DFT results

Compound, Symmetry, Case, Theory, Remark, Result
gaseous B(NH2)(NHtBu)2, -, name: aminobis(tert-butylamino)borane, ωB97X-D3(BJ), -, zero-point energy 8.448 eV
gas-phase proton-transfer reaction W(OH)3Cl2 + H2O → W(OH)4Cl + HCl, -, -, transition-state theory with Eckart tunneling on r2SCAN-D4//ωB97X-D3(BJ), the same calculation in ωB97M-V missed its lab check on rates; a structure keeps a stray imaginary mode; strong spin-orbit coupling is left out, "log10 of the rate constant in cm³ molecule⁻¹ s⁻¹ (100 °C, high-pressure limit) -14.3; log10 of the rate constant in cm³ molecule⁻¹ s⁻¹ (200 °C, high-pressure limit) -14.1; log10 of the rate constant in cm³ molecule⁻¹ s⁻¹ (300 °C, high-pressure limit) -14.0; log10 of the rate constant in cm³ molecule⁻¹ s⁻¹ (400 °C, high-pressure limit) -13.8"
subsurface interstitial H under the stepped Ir(211) surface, -, "1.4 H atoms/nm², most stable site 2.15 to 4.3 Å deep", RPBE on rescaled rev-vdW-DF2 geometries, -, "absorption energy (H taken from gaseous ½ H2, negative if exothermic) 1.11 eV"
Si-site Ga near the a-SiO2/a-InGaZnO4 interface, -, "1.8 Å from interface 2 in a-SiO2, coordinated by 4 O", HSE06, one site in one model, "net spin moment (charge state +1) 0.00 μB; length of the Ga atom's shortest bond, to O (charge state +1) 1.737 Å; intrinsic atomic orbital (IAO) charge of the Ga atom (charge state +1) 1.24 e"
fluorinated anatase TiO2(101) at an F density of 10.3 per nm², -, "reaction Ti* + 4 F* + 2 HNMe2(g) → Ti vacancy + TiF2(NMe2)2(g) + 2 HF(g) at a top Ti atom (originally bonded to 4 O and 2 F), 1.16 nm² slab cell", RPBE//r2SCAN+rVV10, r2SCAN+rVV10 missed its lab check on which materials etch, overall reaction energy per atom removed 3.14 eV
HfO2/SiO2 bilayer on (001)-oriented Si0.75Ge0.25 epitaxially strained to the Si lattice, -, Si atom (bonded to 3 Si at 2.31 to 2.34 Å; 2.8 Å from the defect's centre; 4.7 Å into the Si0.75Ge0.25 from the Si0.75Ge0.25/SiO2 interface at the channel's upper face) at C on Si's site with added H (charge 0; spin moment 1 μB; 3.1 Å into the Si0.75Ge0.25 from the Si0.75Ge0.25/SiO2 interface at the channel's upper face) in a stack, HSE06, one small model of the interface; the alloy is an ordered stand-in, intrinsic-atomic-orbital (IAO) charge of Si (ground state) -0.05 e
GaAs (F-43m) with Hf on 1.56% of the Ga sites (3.4×10²⁰ cm⁻³), -, "periodic array of neutral dopants, at the undoped r2SCAN lattice, no spin-orbit coupling", r2SCAN, "not checked against measurements; dopant states pin the Fermi level, so the carrier count is an estimate", "band velocity relative to the undoped band's (corrected for the array's band folding, conduction band, at the level that 0.5 electrons per dopant would reach) 0.96; spectral weight kept by the unfolded band (conduction band, at the level that 0.5 electrons per dopant would reach) 94 %; share of the band on Hf (conduction band, at the level that 0.5 electrons per dopant would reach) 2.7 %; share of the band on the replaced atom before doping (conduction band, at the level that 0.5 electrons per dopant would reach) 0.9 %"
Rh, "Fm-3m, cubic", "atomic N_ads on the (111) face, non-reconstructed (332) vicinal, 12.3 Å terraces separated by close-packed type-B steps with triangular microfacets, N occupying fcc step sites 8.0 Å apart along the step, each binding 2 Rh on the step edge and 1 in the terrace", PBEsol, not checked against measurements, energy relative to its best terrace site 0.06 eV
stepped Cu(100) surface with a single Hf adatom at a close-packed step, -, -, transition-state theory on PBEsol with r2SCAN+rVV10's prefactor, "the same calculation in r2SCAN+rVV10 missed its lab check on barriers; the adatom is metastable, as it's lower once it enters or rearranges the surface", rate per path of hopping along the step's foot (25 °C) 2.2e+06 s⁻¹; rate per path of hopping along the step's foot (100 °C) 3.5e+07 s⁻¹; rate per path of hopping along the step's foot (250 °C) 7.9e+08 s⁻¹; rate per path of hopping along the step's foot (400 °C) 4.5e+09 s⁻¹
HfO2, Pca21, "Sc on Hf's site next to Si on Hf's site, in its lowest form at each charge", DD-r2SCAN, not checked against measurements, "relaxation volume (charge -2, Fermi level at the valence band top) 4.8 Å³; relaxation volume (charge -2, Fermi level at the conduction band bottom) 1.2 Å³"
vapor-phase conversion of Ru(CH3)Cl3 and Al(CH3)3 into Ru(CH3)2Cl2 and Al(CH3)2Cl by exchange of ligands, -, -, PW6B95-D3(BJ)//ωB97X-D3(BJ), not checked against measurements; a ground state's spin is unsure, reaction enthalpy at 298 K -119.6 kJ/mol
reaction Ru(CH2CHCHCH2)(PhEt)* → Ru(cyclo[C(CHCH3)CHCHCHCHCH])(CH2CHCHCH2)* + H* on Ru(0001) precovered with 7.5 CO per nm², -, "1.59 nm² cell, PhEt: ethylbenzene", r2SCAN+rVV10//rev-vdW-DF2, the same calculation in rev-vdW-DF2 missed its lab check on clean surfaces' barriers, "energy of the transition state relative to the gas-phase reactant -1.98 eV; energy of the transition state less that on the clean surface, both relative to the gas 1.47 eV"
H-terminated Si(110) (apart from the reaction site), -, "band of the Si-H stretch of SiH bonded to Si (one mode per cell) at the reacting site after the step Si2H5* → SiH* + SiH4(g) (at two bonded surface atoms (Si-Si2H5 and Si-H)), 1.3 nm² per periodic cell", r2SCAN+rVV10, not checked against measurements; the product may have lower forms, "infrared intensity (per cell, field normal to the surface) 2.8 km/mol"
clean p(2×2)-reconstructed Si0.5Ge0.5(100) surface with asymmetric dimers, -, "Si atom (in Cl3Si; bonded to 3 Cl, and to Ge of the surface) of reacted SiCl4 (split into Cl3Si (on Ge) and Cl (on Si)), coverage = 0.82/nm2", HSE06 ΔSCF on r2SCAN+rVV10 geometries, not checked against measurements; one random arrangement of the alloy; other products may be lower, core-level Si 2p3/2 binding-energy shift (relative to Si bonded to 4 Cl in gaseous SiCl4) -2.93 eV
Ag atom inserted into amorphous Ta2O5, -, "charge -1, Fermi level at the gap centre, ⟨lowest-energy site⟩ averaged over the simulation cells", DD-PBE0 on r2SCAN geometries, not checked against measurements; a learned potential made the glass; the glass settled further in some cells; charge or spin leaves the guest in some cells, solution energy (against a free Ag atom) 1.53 eV
bulk NiO, Fm-3m, etch reaction NiO(s) + 2 HCl(g) + CO(g) → NiCl2(CO)(g) + H2O(g), ωB97M-V//r2SCAN+rVV10, only r2SCAN+rVV10 has a lab check's verdict; another spin state is close in energy, overall reaction energy per atom removed 0.69 eV
amorphous indium-zinc oxide (2:1 In:Zn), -, "O atom (bonded to 3 In at 2.06 to 2.13 Å), pristine structure from quench run 3", r2SCAN, such values missed their lab check; a learned potential made the glass, quadrupole coupling C_Q of ¹⁷O 5.54 MHz; field-gradient asymmetry η 0.30
h-BN, "P63/mmc, hexagonal", "interstitial H, spin magnetic moments of 0 and 1 μB in charge states +1 and 0, respectively", r2SCAN, one charge is never the lowest (negative U); this method missed its lab check, transition level above valence band (+1/0) 2.90 eV; transition level below conduction band (+1/0) 1.89 eV
amorphous indium gallium zinc oxide with an atomic ratio of In:Ga:Zn = 5:1:6, -, "In atom (bonded to 4 O; to 5 O without the defect; 2.74 Å from the defect) at interstitial H (charge -1; as a hydroxyl; nearest metals Zn at 2.2 Å, Zn at 2.4 Å, In at 2.5 Å, Zn at 2.7 Å and In at 2.7 Å)", HSE06 on r2SCAN geometries, "such values missed their lab check, which had only other elements; a learned potential made the glass; it may ionize in a larger cell; metals trap two of the electrons, and in HSE06 such forms are almost never as stable as charge +1", quadrupole coupling C_Q of ¹¹⁵In 194 MHz
3C-GaP, -, "Sn on the P site, charge +1, spin 1, about C3v symmetry, nucleus: P with 4 Ga at 2.32 to 2.37 Å, 3.99 Å from the atom with the most spin, mean of 3 alike", HSE06, the ground state is unsure; the isotropic part lacks core polarization, isotropic ³¹P hyperfine coupling a 2.85 MHz; axial ³¹P hyperfine coupling b (A∥ = a + 2b) 5.22 MHz
bare Ti(0001), -, "O atom (bonded to 3 Ti of the surface) of reacted acetylacetone (enol) (split into C5H7O (on Ti), O (on Ti) and H (on Ti)), coverage 0.84 per nm²", r2SCAN+rVV10, other products may be lower, shortest bond length O-Ti (to the surface) 1.85 Å; longest bond length O-Ti (to the surface) 2.08 Å; height above the adsorbate-free surface's top heavy atom 1.1 Å
fragmentation of surface-bound Ni(CH2CHCH2)2 into Ni(CH2CHCH2) and CH2CHCH2 adsorbates on Si-terminated NiSi2(111) after preadsorption of 7.8 × 10¹⁴ H atoms/cm², -, slab cell with a surface area of 1.15 nm², harmonic transition-state theory on rev-vdW-DF2, "this method missed its lab check on clean surfaces' barriers; may be too fast, as any rise to the separated fragments isn't counted", "log10 of the reaction probability per collision from the gas (300 °C, if the layer doesn't block it) 0.0"
amorphous indium-gallium oxide (2:1 In:Ga), -, "O atom (bonded to 2 In and 2 Ga; 3.33 Å from the defect) at an O vacancy holding one H (charge +1; as H on metal; the missing O was bonded to 4 In; nearest metals In at 2.1 Å, In at 2.1 Å, In at 2.4 Å, In at 2.5 Å and Ga at 3.4 Å)", HSE06 on r2SCAN geometries, such values missed their lab check; a learned potential made the glass, quadrupole coupling C_Q of ¹⁷O 3.58 MHz
excess fluorine atom in a-W64B20N16, -, "2.08, 2.18 and 2.30 Å from nearby tungsten atoms, at one cell's lowest-energy site", r2SCAN, "a most stable site has a host atom moved to another place, and a lower one may have been missed; a learned potential made the glass", vibrational frequency of F in the fixed host (lowest of three modes) 209 cm⁻¹; vibrational frequency of F in the fixed host (middle of three modes) 328 cm⁻¹; vibrational frequency of F in the fixed host (highest of three modes) 471 cm⁻¹
MoI3(ads) → MoI2(ads) + I(ads) on hexagonal MoSi2(10-11) (Si termination), -, -, harmonic transition-state theory on rev-vdW-DF2, "this method missed its lab check on barriers; the surface itself rearranges; no saddle, as the path falls straight to the products", "log10 of the forward rate constant in s⁻¹ (200 °C) 12.7; log10 of the forward rate constant in s⁻¹ (300 °C) 12.7; log10 of the forward rate constant in s⁻¹ (400 °C) 12.6; log10 of the backward rate constant in s⁻¹ (300 °C, per site at unit coverages) 9.0"
4H-SiC, -, "interstitial Ag, 4H polytype, charge 0, spin 1/2, about Cs symmetry, nucleus: Si with 3 C at 1.79 to 1.96 Å, 1 Ag at 2.15 Å and 3 Si at 2.44 to 2.55 Å, with the most spin", r2SCAN on HSE06 geometries, this charge is never the stable one, net spin on the atom (in its Voronoi cell) 0.329 electrons
ZnO, "P63mc, hexagonal", "hexagonal wurtzite, compressive loading parallel to [2-1-10], cell otherwise free to deform", PBEsol, -, true compressive stress (at 0.8% compressive strain) 0.92 GPa; true compressive stress (at 2% compressive strain) 2.32 GPa; true compressive stress (at 4% compressive strain) 4.77 GPa; true compressive stress (at 6% compressive strain) 7.30 GPa; true compressive stress (at 8% compressive strain) 10.1 GPa; true compressive stress (at 10% compressive strain) 13.1 GPa
amorphous gallium-zinc oxide (1:1 Ga:Zn), -, "O atom (bonded to 1 Ga and 3 Zn; 3.50 Å from the defect) at an O vacancy (charge +2; the missing O was bonded to 2 Ga and 1 Zn; nearest metals Ga at 2.0 Å, Ga at 2.1 Å, Zn at 2.5 Å, Ga at 3.3 Å and Ga at 3.4 Å)", HSE06 on r2SCAN geometries, such values missed their lab check; a learned potential made the glass, quadrupole coupling C_Q of ¹⁷O 1.33 MHz
reaction AlH3(N(CH3)3)* → AlH3* + N(CH3)3* on Al-terminated Al3Ta(110) precovered with 7.2 Br per nm², -, slab cell with a surface area of 1.4 nm², r2SCAN+rVV10//rev-vdW-DF2, the same calculation in rev-vdW-DF2 missed its lab check on clean surfaces' barriers; the surface itself rearranges; the layer has a lower arrangement that the search missed; may include a further rebuilding of the surface; the saddle is mainly another motion than the bond's breaking, activation barrier from the adsorbed reactant 0.78 eV
cleavage of SiH2I2* into SiHI2* and H* on CoSi(100) with Co/Si termination and 1.9 preadsorbed EtCp per nm², -, slab cell with a surface area of 1.56 nm², RPBE//rev-vdW-DF2, not checked against measurements; it may split as it lands, reaction energy (each species adsorbed separately) 0.05 eV
"aqueous reaction Si(NHSiH3)(NH2)2-NHSiH3 + HF + HCl (Si–N cleavage, silicon nitride cluster model)", -, "associative route in 1 M pre-associated etchant with 3 extra explicit solvent waters, an alternative to the lowest-lying route located", ωB97M-V/C-PCM//B3LYP-D4, this method missed its lab check; ωB97M-V's Si-N barriers are far below those from measured etch rates, Gibbs energy barrier at 25 °C (largest rise from the reactants or any minimum reached first) 40.8 kJ/mol
non-crystalline Al2SiO5, -, "reaction Si-O + HCl → Si-Cl + H-O of one molecule with one Si-O bond, scission of a representative 1.61 Å bond, with 4 O around the attacked silicon and 2 Si subtending 144° at the leaving oxygen", rev-vdW-DF2 on r2SCAN+rVV10 geometries, not checked against measurements; a learned potential made the glass; other bonds change too; the search is unsure in glasses with a metal; includes a lasting rearrangement of the glass, energy of the molecule beside the bond before it reacts (relative to the free gas and the empty glass) -0.26 eV